First-principles data

With HSE06, we obtain for a gold substitutional next to the vanadium interstitial in Si (charge-state-specific ground-state geometry) a change in charged-state formation energy at E_F = VBM, q = -1, hydrostatic ΔV/V = -1.5% of 87 meV, a change in charged-state formation energy at E_F = VBM, q = -1, hydrostatic ΔV/V = +1.5% of -85 meV, a formation energy shift for q = -1 at E_F = E_V under -2% in-plane biaxial strain on (001), energetically preferred orientation of 35 meV, a formation energy shift for q = -1 at E_F = E_V under +2% in-plane biaxial strain on (001), energetically preferred orientation of -325 meV, a formation enthalpy change of the defect in charge state -1 with uniaxial loading along [110] to -1% strain, preferred orientation, Fermi energy at the valence-band edge of -68 meV and a formation enthalpy change of the defect in charge state -1 with uniaxial loading along [110] to +1% strain, preferred orientation, Fermi energy at the valence-band edge of -99 meV.